Computed values

According to r2SCAN+U, CsMn4O8 (C2/m) has a mean Bader charge on cesium atoms of 0.93 e, a mean Bader charge on manganese atoms of 1.94 e and a mean Bader charge on oxygen atoms of -1.09 e.

At the r2SCAN+rVV10 level, CdIn2Se4 (I-42m) shows a mean Bader charge on cadmium atoms of 0.77 e, a mean Bader charge on indium atoms of 1.13 e and a mean Bader charge on selenium atoms of -0.76 e.

At the r2SCAN+rVV10 level, CuPSe4 (C2/c) shows a mean Bader charge on copper atoms of 0.53 e, a mean Bader charge on phosphorus atoms of 0.54 e and a mean Bader charge on selenium atoms of -0.27 e.

At the DFT (r2SCAN) level, orthorhombic ScHf$_{2}$Co (Pnma, orthorhombic) shows a mean Bader charge on scandium atoms of 1.37 e, a mean Bader charge on hafnium atoms of 0.44 e and a mean Bader charge on cobalt atoms of -2.25 e.

According to r2SCAN+rVV10, Pb5S2I6 (C2/m) has a mean Bader charge on lead atoms of 1.03 e, a mean Bader charge on sulfur atoms of -0.95 e and a mean Bader charge on iodine atoms of -0.54 e.

According to DFT (r2SCAN), rhombohedral CaGeF (R-3m, rhombohedral) has a mean Bader charge on calcium atoms of 1.56 e, a mean Bader charge on germanium atoms of -0.67 e and a mean Bader charge on fluorine atoms of -0.88 e.

At the r2SCAN+rVV10 level, monoclinic Ba$_{2}$Ti$_{3}$S$_{8}$ (C2/m, monoclinic) shows a mean Bader charge on barium atoms of 1.50 e, a mean Bader charge on titanium atoms of 1.90 e and a mean Bader charge on sulfur atoms of -1.09 e.

At the DFT (r2SCAN) level, Sr2PtAu3Ga4 (P-4m2) shows a mean Bader charge on strontium atoms of 1.45 e, a mean Bader charge on platinum atoms of -1.05 e, a mean Bader charge on gold atoms of -1.12 e and a mean Bader charge on gallium atoms of 0.38 e.

According to DFT (r2SCAN), RuRh9Pt2 (P4/mmm) has a mean Bader charge on ruthenium atoms of 0.24 e, a mean Bader charge on rhodium atoms of 0.04 e and a mean Bader charge on platinum atoms of -0.32 e.

At the r2SCAN+rVV10 level, triclinic CuBrCl$_{3}$ (P-1, triclinic) shows a mean Bader charge on copper atoms of 1.00 e, a mean Bader charge on bromine atoms of 0.06 e and a mean Bader charge on chlorine atoms of -0.36 e.

At the DFT (r2SCAN) level, tetragonal YMnRuC$_{2}$ (I-4m2, tetragonal) shows a mean Bader charge on yttrium atoms of 1.76 e, a mean Bader charge on manganese atoms of 0.83 e, a mean Bader charge on ruthenium atoms of 0.08 e and a mean Bader charge on carbon atoms of -1.33 e.

At the DFT (r2SCAN) level, TiTa3Mn4 (P4/mmm) shows a mean Bader charge on titanium atoms of 1.23 e, a mean Bader charge on tantalum atoms of 0.70 e and a mean Bader charge on manganese atoms of -0.83 e.

At the DFT (r2SCAN) level, rhombohedral CaCo$_{2}$Si (R-3m, rhombohedral) shows a mean Bader charge on calcium atoms of 1.40 e, a mean Bader charge on cobalt atoms of -0.46 e and a mean Bader charge on silicon atoms of -0.47 e.

At the DFT (r2SCAN) level, orthorhombic Ba$_{3}$H$_{5}$Br (Cmcm, orthorhombic) shows a mean Bader charge on barium atoms of 1.45 e, a mean Bader charge on hydrogen atoms of -0.71 e and a mean Bader charge on bromine atoms of -0.82 e.

At the DFT (r2SCAN) level, CaCuAuGa2 (I-4m2) shows a mean Bader charge on calcium atoms of 1.44 e, a mean Bader charge on copper atoms of -0.25 e, a mean Bader charge on gold atoms of -1.07 e and a mean Bader charge on gallium atoms of -0.06 e.

According to DFT (r2SCAN), monoclinic Ir$_{3}$S$_{4}$ (C2/m, monoclinic) has a mean Bader charge on iridium atoms of 0.44 e and a mean Bader charge on sulfur atoms of -0.33 e.

At the DFT (r2SCAN) level, Sc2ZrPd5 (Pbam) shows a mean Bader charge on scandium atoms of 1.63 e, a mean Bader charge on zirconium atoms of 1.71 e and a mean Bader charge on palladium atoms of -0.99 e.

At the DFT (r2SCAN) level, hexagonal Ho$_{8}$CoGa$_{3}$ (P6$_{3}$mc, hexagonal) shows a mean Bader charge on holmium atoms of 1.14 e, a mean Bader charge on cobalt atoms of -2.63 e and a mean Bader charge on gallium atoms of -2.17 e.

At the r2SCAN+rVV10 level, triclinic Ag$_{2}$PSe$_{5}$ (P1, triclinic) shows a mean Bader charge on silver atoms of 0.37 e, a mean Bader charge on phosphorus atoms of 0.35 e and a mean Bader charge on selenium atoms of -0.22 e.

At the r2SCAN+rVV10 level, monoclinic FrTl$_{5}$Cl$_{6}$ (C2/m, monoclinic) shows a mean Bader charge on francium atoms of 0.86 e, a mean Bader charge on thallium atoms of 0.72 e and a mean Bader charge on chlorine atoms of -0.75 e.

According to r2SCAN+U+rVV10, monoclinic CsAgCoCl$_{4}$ (P2$_{1}$/m, monoclinic) has a mean Bader charge on cesium atoms of 0.88 e, a mean Bader charge on silver atoms of 0.61 e, a mean Bader charge on cobalt atoms of 1.19 e and a mean Bader charge on chlorine atoms of -0.67 e.

At the DFT (r2SCAN) level, cubic Ag$_{2}$Ta$_{2}$O$_{7}$ (Fd-3m, cubic) shows a mean Bader charge on silver atoms of 1.05 e, a mean Bader charge on tantalum atoms of 3.08 e and a mean Bader charge on oxygen atoms of -1.18 e.

According to DFT (r2SCAN), Y3Cu2Zn7 (R-3m) has a mean Bader charge on yttrium atoms of 1.55 e, a mean Bader charge on copper atoms of -0.44 e and a mean Bader charge on zinc atoms of -0.54 e.

At the r2SCAN+rVV10 level, monoclinic In$_{2}$Se$_{5}$ (Cc, monoclinic) shows a mean Bader charge on indium atoms of 1.12 e and a mean Bader charge on selenium atoms of -0.45 e.

At the DFT (r2SCAN) level, monoclinic Lu$_{15}$ScO$_{24}$ (C2, monoclinic) shows a mean Bader charge on lutetium atoms of 2.18 e, a mean Bader charge on scandium atoms of 2.10 e and a mean Bader charge on oxygen atoms of -1.45 e.

According to r2SCAN+U, rhombohedral Ra$_{4}$AcMn$_{3}$O$_{12}$ (R-3m, rhombohedral) has a mean Bader charge on radium atoms of 1.64 e, a mean Bader charge on manganese atoms of 1.97 e, a mean Bader charge on actinium atoms of 2.24 e and a mean Bader charge on oxygen atoms of -1.23 e.

At the r2SCAN+U level, triclinic MnV$_{5}$(PO$_{4}$)$_{6}$ (P1, triclinic) shows a mean Bader charge on manganese atoms of 1.65 e, a mean Bader charge on vanadium atoms of 2.10 e, a mean Bader charge on phosphorus atoms of 3.90 e and a mean Bader charge on oxygen atoms of -1.48 e.

At the DFT (r2SCAN) level, monoclinic YScNi (P2$_{1}$/m, monoclinic) shows a mean Bader charge on yttrium atoms of 1.34 e, a mean Bader charge on scandium atoms of 1.24 e and a mean Bader charge on nickel atoms of -2.58 e.

At the DFT (r2SCAN) level, trigonal Cs$_{3}$Er(AsO$_{4}$)$_{2}$ (P-3m1, trigonal) shows a mean Bader charge on cesium atoms of 0.87 e, a mean Bader charge on erbium atoms of 2.30 e, a mean Bader charge on arsenic atoms of 2.80 e and a mean Bader charge on oxygen atoms of -1.32 e.

According to r2SCAN+rVV10, monoclinic Ca$_{3}$SbP (C2/m, monoclinic) has a mean Bader charge on calcium atoms of 1.40 e, a mean Bader charge on antimony atoms of -2.08 e and a mean Bader charge on phosphorus atoms of -2.13 e.

According to DFT (r2SCAN), rhombohedral Ba$_{3}$Ca$_{2}$Mg$_{7}$ (R-3m, rhombohedral) has a mean Bader charge on barium atoms of 0.99 e, a mean Bader charge on calcium atoms of 1.06 e and a mean Bader charge on magnesium atoms of -0.73 e.

At the DFT (r2SCAN) level, tetragonal MgSnMoO$_{6}$ (P4$_{2}$nm, tetragonal) shows a mean Bader charge on magnesium atoms of 1.77 e, a mean Bader charge on tin atoms of 2.63 e, a mean Bader charge on molybdenum atoms of 2.94 e and a mean Bader charge on oxygen atoms of -1.22 e.